Calculated properties

Compound	System	Method	Remark	Result
reaction of [Co(C5H7O2)(H2O)4]⁺ with C5H7O2⁻ in water yielding dissolved [Co(C5H7O2)2(H2O)2] plus 2 H2O	ligand, in any protonation state: acetylacetonate	r2SCAN-D4/SMD//B3LYP-D4 with 12 explicit outer waters	the same calculation in ωB97M-V/SMD missed its lab check; the method's mean absolute error on like measurements is 2.9 log units	base-10 logarithm of the binding constant K at 25 °C 9.4
the aqueous equilibrium [Fe(CN)2(H2O)4]⁺ + CN⁻ ⇌ [Fe(CN)3(H2O)3] + H2O	ligand, in any protonation state: cyanide	r2SCAN-D4/SMD//B3LYP-D4 with no outer waters	the same calculation in ωB97M-V/SMD missed its lab check; the method's mean absolute error on like measurements is 10.1 log units	base-10 logarithm of the binding constant K at 25 °C 20.5
the aqueous equilibrium [Ru(C2H3O2)(H2O)5]⁺ + C2H3O2⁻ ⇌ [Ru(C2H3O2)2(H2O)4] + H2O	ligand, in any protonation state: acetate	DLPNO-CCSD(T)/CBS//B3LYP-D4 plus ωB97M-V/SMD solvation with no outer waters	the same calculation in ωB97M-V/SMD missed its lab check; the method's mean absolute error on like measurements is 9.5 log units	base-10 logarithm of the binding constant K at 25 °C 8.4
equilibrium [Ce(H2O)8]³⁺ + P2O7⁴⁻ ⇌ [Ce(P2O7)(H2O)6]⁻ + 2 H2O in aqueous solution	ligand, in any protonation state: pyrophosphate	PBE0-D3(BJ)/SMD//B3LYP-D4 with no outer waters	the same calculation in ωB97M-V/SMD missed its lab check; the method's mean absolute error on like measurements is 10.0 log units	base-10 logarithm of the binding constant K at 25 °C 31.9
[Fe(H2O)6]²⁺ + Br⁻ = [FeBr(H2O)5]⁺ + H2O in aqueous solution	-	PBE0-D3(BJ)/SMD//B3LYP-D4 with 12 explicit outer waters	the same calculation in ωB97M-V/SMD missed its lab check; the method's mean absolute error on like measurements is 3.3 log units	base-10 logarithm of the binding constant K at 25 °C 1.1
complex-formation equilibrium La(C6H4O2)(H2O)7⁺ + C6H4O2²⁻ = La(C6H4O2)2(H2O)5⁻ + 2 H2O in aqueous medium	ligand, in any protonation state: catecholate	r2SCAN-D4/SMD//B3LYP-D4 with no outer waters	the same calculation in ωB97M-V/SMD missed its lab check; the method's mean absolute error on like measurements is 10.1 log units	base-10 logarithm of the binding constant K at 25 °C 15.4
formation of [Au(C2H7NO)2(H2O)]³⁺ from [Au(C2H7NO)(H2O)3]³⁺ and C2H7NO in aqueous solution with release of 2 H2O	ligand, in any protonation state: ethanolamine	ωB97M-V/SMD//B3LYP-D4 with 12 explicit outer waters	this method missed its lab check; the method's mean absolute error on like measurements is 2.5 log units	base-10 logarithm of the binding constant K at 25 °C 11.4; standard reaction Gibbs energy at 25 °C -65.2 kJ/mol
[Mg(H2O)6]²⁺ + Br⁻ = [MgBr(H2O)5]⁺ + H2O in aqueous solution	-	PBE0-D3(BJ)/SMD//B3LYP-D4 with 12 explicit outer waters	the same calculation in ωB97M-V/SMD missed its lab check; the method's mean absolute error on like measurements is 3.3 log units	base-10 logarithm of the binding constant K at 25 °C -2.6